First-principles data

Compound & Symmetry & System & Theory & Remark & Result \\
\hline
isolated system of two neutral mercury atoms & - & lowest electronic state found, classical scattering, repulsive part of the potential, vs. center-of-mass energy & scalar-relativistic Hartree-Fock & not checked against measurements & transport cross section at 100 eV 6.34 Å²; transport cross section at 300 eV 4.16 Å²; transport cross section at 1000 eV 2.43 Å²; transport cross section at 3000 eV 1.40 Å² \\
amorphous multicomponent oxide with In, Ga and Zn cations in a mole ratio of 4:1:1 & - & In atom (with a share of the trapped electrons; neighbours O at 2.07, 2.10 and 2.19 Å; nearest metal In at 2.98 Å; 1.69 Å from the defect) at an O vacancy (charge 0; the missing O was bonded to 4 In; nearest metals In at 1.7 Å, In at 1.9 Å, In at 2.4 Å, In at 2.7 Å and In at 3.5 Å) & r2SCAN ΔSCF & not checked against measurements; a learned potential made the glass & In 3d core-level shift (CLS) from the mean In binding energy in the pristine film 0.03 eV \\
gas-phase reaction Mo(MeCp)(CO)(NO) + Si(OH)(NH2)3 → MoH(OSi(NH2)3)(MeCp)(CO)(NO) & - & second reactant: a molecular model of a silanol on nitride; surface modeled: silicon nitride & ωB97X-D3(BJ) & - & reaction entropy ΔS$_r$ (298 K, 1 bar) -198.2 J/(mol K); ZPE correction to ΔH$_{rxn}$ -2.0 kJ/mol \\
Zr substituting for Ni at the Σ5 (210)[001] symmetric tilt grain boundary in CsCl-type NiAl & - & one solute atom per 0.73 nm² & RPBE & not checked against measurements; a lower, rearranged form isn't counted & Rice-Wang change in cleavage work per impurity atom (negative when embrittling), impurity at its minimum-energy site on either cleaved surface -1.27 eV \\
hydrogen-covered 2×1 silicon (001) surface & - & band of the Ge-H stretch of GeH bonded to Ge and two Si (2 modes per cell) at the reacting site after the step H* + H* → H2(g) (with one atom from each of two neighbouring top atoms that aren't dimerised (GeH-H and GeH-H); each site atom also has an outer H), lateral cell size 2.4 nm² & r2SCAN+rVV10 & the product may have lower forms & mean bond distance of the stretching bonds 1.538 Å; Cartesian force constant of the bonded pair projected onto the bond axis 15.2 eV/Å² \\
a-InGaZnO$_4$ obtained at a quenching rate of 270 K ps⁻¹ & - & O atom (bonded to 1 In, 1 Ga and 1 Zn; 3.19 Å from the defect) at interstitial H (charge -1; as a hydroxyl; nearest metals Zn at 2.5 Å, Ga at 2.6 Å, Zn at 2.6 Å, Ga at 2.8 Å and In at 2.8 Å) & r²SCAN & such values missed their lab check; a learned potential made the glass; it may ionize in a larger cell; metals trap two of the electrons, and in HSE06 such forms are almost never as stable as charge +1 & C_Q(¹⁷O) 4.61 MHz; asymmetry parameter η of the electric field gradient tensor 0.82 \\
InP & - & Ca atom occupying an In lattice site, net charge -1 e & HSE & - & d(Ca–P) for the 4 closest P atoms 2.72 Å; force constant k of the Ca–P stretch (4 nearest P atoms) 5.0 eV/Å² \\
AlN:Hf,C (rock salt, Hf cation fraction 4.17%, C anion fraction 4.17%) & - & zero stress, one Al$_{46}$Hf$_2$C$_2$N$_{46}$ special quasirandom structure (SQS) & GGA-PBEsol & not checked against measurements & cell length a 4.085 Å \\
CH$_3$C(O)CC(CH$_2$)O* → CH$_3$C(O)CC(CH)O* + H* on Ir(211) & - & - & non-spin-polarized r2SCAN+rVV10//rev-vdW-DF2 in VASP & the same calculation in rev-vdW-DF2 missed its lab check; these minima needn't be the lowest & forward activation energy from the local minimum immediately preceding the transition state 0.036 eV; reverse activation barrier from the local minimum immediately after the transition state 0.631 eV \\
CaNiGa2 & Cmcm & r2SCAN structure, axes a < c < b & r²SCAN & - & Sharvin conductance per unit area through the (001) plane 0.682 ×10¹⁵ S/m²; Sharvin conductance per unit area through the (100) plane 0.610 ×10¹⁵ S/m²; Sharvin conductance per unit area through the (010) plane 0.416 ×10¹⁵ S/m²; Sharvin conductance per unit area through the (110) plane 0.596 ×10¹⁵ S/m²; Sharvin conductance per unit area through the (101) plane 0.627 ×10¹⁵ S/m²; Sharvin conductance per unit area through the (011) plane 0.635 ×10¹⁵ S/m² \\
substitutional N at the O site in a-InGaZnO with In:Ga:Zn = 2:1:3 & - & O site originally coordinated by three In (2.05, 2.28, 2.29 Å) and one Zn (2.16 Å) & HSE & a learned potential made the glass; not checked against measurements, and a related check on crystals missed; a single hole may be bound too weakly; one site in one model & (+1/0) level's depth below the conduction band minimum 0.34 eV; (0/-1) level's depth below the conduction band minimum 0.65 eV; (+1/0) level relative to the valence band maximum 1.77 eV; (0/-1) level relative to the valence band maximum 1.46 eV \\
clean ruthenium (0001) surface & - & reaction C2H5S* + H2 → EtSH + H* at a full inhibitor layer of ethanethiol (bound by EtSH → C2H5S* + ½ H2; 6.3 per nm²), lateral cell area: 1.57 nm² & optB88-vdW//r2SCAN+rVV10 & r2SCAN+rVV10 missed its lab check on layers' densities and losses; a lower path may exist & surface reaction barrier starting from the adsorbed state 0.86 eV; ΔE$_{TS}$ (vs. separated reactants) 0.79 eV; highest barrier measured from an on-path minimum 1.09 eV \\
gas-phase dissociative ionization e⁻ + TeMe → Te + CH3⁺ + 2 e⁻ & - & - & PBE0-D3(BJ)//ωB97X-D3(BJ) & not checked against measurements & thermodynamic threshold energy at 0 K 12.29 eV \\
adsorbate-free Mo(110) & - & surface Mo atom (bonded to 10 Mo, and to 2 C and Ru of the adsorbate; 0.1 Å above the adsorbate-free surface's top heavy atom) beside intact adsorbed (benzene)(1,3-cyclohexadiene)ruthenium, θ = 0.89 nm⁻² & r2SCAN+rVV10 & partly dissociated, with a bond stretched by over 18% & min. Mo-Mo bond distance 2.73 Å; Mo-Mo bond length (max) 3.19 Å; d$_{min}$(Mo_surf–C_ads) 2.36 Å; largest Mo(surface)–C(adsorbate) bond distance 2.50 Å; molybdenum–ruthenium bond distance to the adsorbate 3.03 Å \\
AlN & P6$_3$mc, #186 & ordered alloy with zinc at a site fraction x = 1/8 on the aluminum sublattice, WZ structure, P3m1 Al$_7$ZnN$_8$ cell, charge state q = 0, tension ∥ [0001], other σ$_{ij}$ = 0 & r²SCAN & - & ε$_{trans}$ (⊥ load, ⊥ [2$\bar{1}$$\bar{1}$0]) at ε$_{axial}$ = +15% -1.5 %; ε$_{trans}$ (⊥ load, ⊥ [2$\bar{1}$$\bar{1}$0]) at ε$_{axial}$ = +15.6% -1.5 %; ε$_{trans}$ (⊥ load, ⊥ [2$\bar{1}$$\bar{1}$0]) at ε$_{axial}$ = +15.9% -1.5 % \\
amorphous oxide of Ga and Zn in the atomic ratio 2:1 & - & O atom (neighbours Ga at 1.89 Å (which has 3 O), Ga at 1.92 Å (4 O), Ga at 1.92 Å (4 O); 2.55 Å from the defect) at an O vacancy (charge +1; the missing O was bonded to 2 Ga and 1 Zn; nearest metals Ga at 1.4 Å, Ga at 1.8 Å, Zn at 2.6 Å, Ga at 3.5 Å and Zn at 3.6 Å) & r²SCAN & not checked against measurements; a learned potential made the glass; this form is never the stable one in HSE06 & Fermi contact coupling A$_{iso}$ of ¹⁷O -49.7 MHz; ¹⁷O HFC tensor principal value of least magnitude -37.4 MHz; principal ¹⁷O HFCC (middle in magnitude) -37.7 MHz; ¹⁷O hyperfine tensor eigenvalue of greatest magnitude -74.1 MHz \\